Calculated properties

* monoclinic ZrO<sub>2</sub>, C-Ga pair (C<sub>O</sub>–Ga<sub>Zr</sub>), charge 0, spin 1/2, on the O site with 3 Zr at a mean 2.09 Å, about C1 symmetry, nucleus: Zr with 7 O at 2.04 to 2.35 Å, 3.32 Å from the atom with the most spin: DD-PBE0 on HSE06 geometries (remark: this charge is never the stable one) e²qQ/h (⁹¹Zr) 33.9 MHz, Voronoi spin population of the atom 0.012 electrons